oxygen interstitial (O_i) in low-density amorphous InGaZnO4, density 5.24 g/cc (at a site where it rests at charge 0 as a peroxide ion, with O bonded to Ga at 1.87 Å, Zn at 2.11 Å, and O bonded to Ga at 1.91 Å, In at 2.54 Å) was studied in r²SCAN (remark: a learned potential made the glass; not checked against measurements, and a related check on crystals missed; the RPA puts such levels lower in energy; one site in one model), where its transition level below conduction band (0/-2) equals 0.85 eV.